Calculated properties

| compound | symmetry | case | theory | remark | result |
|---|---|---|---|---|---|
| Y2Ir4NiGa3 | No. 21 | germanium incorporated on the gallium sublattice (4-fold site), site fraction 1/9 | hybrid DFT (HSE06) | doubtful: it includes the strain energy of another functional's geometry | substitutional energy -0.24 eV |
| BaLaNi2As2 | No. 164 | - | r2SCAN+rVV10 | - | average DOS within approximately ±0.4 eV of the Fermi level 0.605 states/eV per atom |
| Mn2CrGeN | No. 140 | - | MACE-MPA-0 (machine-learned potential) | doubtful | K0 126 GPa |
| Na2CdSTe(11-20) | No. 156 | slab thickness = 6.8 Å | r2SCAN+SOC | doubtful: it includes the strain energy of another functional's geometry | surface energy σ 0.41 J/m^2 |
| HfZr2TiN2 | No. 38 | sulfur incorporated on the nitrogen sublattice (next to 2 Hf, 2 Ti and 2 Zr), site fraction 1/8 | DFT (r2SCAN) | - | unit-cell parameter a 3.270 angstrom; b lattice parameter 7.774 angstrom; lattice parameter c 7.327 angstrom; average nearest-neighbor distance at the 6-coordinate dopant site 2.403 angstrom; relative variation of the volume per atom 3.636 % |
| Sc4S | R-3m | (10-11) surface, 11.7 Å film | HSE12s | doubtful: it includes the strain energy of another functional's geometry | surface energy σ 1.11 J/m^2 |
| Ti3Te | No. 223 | - | r2SCAN+SOC | - | average DOS within approximately ±0.4 eV of the Fermi level 1.280 states/eV per atom |
| NdPdPb2 | No. 63 | - | MS0 | - | average DOS within approximately ±0.4 eV of the Fermi level 0.765 states/eV per atom; spin polarisation in the vicinity of the Fermi level 46.14 %; highest spin moment of any atom 2.884 μ_B |
| Sc2MoCr | No. 99 | neutral vacancy on the chromium sublattice, cell size N_atoms = 32 | hybrid DFT (HSE06) | - | average DOS within approximately ±0.4 eV of the Fermi level 0.634 states/eV per atom |
| Co4PtNi8 | C2/m | (001) surface, 10.2 Å film | hybrid DFT (HSE06) | - | average DOS within approximately ±0.2 eV of the Fermi level 0.201 states/eV per atom; spin polarisation in the vicinity of the Fermi level 8.45 %; highest spin moment of any atom 2.315 μ_B |
| Ca3LaPt8 | No. 1 | neutral vacancy on the platinum sublattice (site 4 of 4), 36 atoms per supercell, pure elements as reference | DFT (r2SCAN) | - | formation energy 2.35 eV |
| MgInSiN3 | Cc | Al substituting for Si, 1 in 8 | BLYP+D3 | - | computed largest eigenvalue gap in the neighborhood of the Fermi level 2.273 eV; computed ε(lowest unoccupied) − ε(highest occupied) 0.000 eV |
| InCdBr3 | No. 62 | - | WC | - | computed minimum direct band gap 2.030 eV |
| Ti3Bi | No. 223 | magnesium incorporated on the bismuth sublattice, site fraction 1/8 | r2SCAN-L | - | average DOS within approximately ±0.4 eV of the Fermi level 1.529 states/eV per atom |
| Au2In3Sb | No. 115 | copper incorporated on the gold sublattice, site fraction 1/8 | DFT (r2SCAN) | - | substitutional energy 0.54 eV |
| RuRh2Pt(100) | No. 119 | slab thickness = 5.7 Å | DFT (r2SCAN) | - | average DOS within approximately ±0.2 eV of the Fermi level 1.416 states/eV per atom |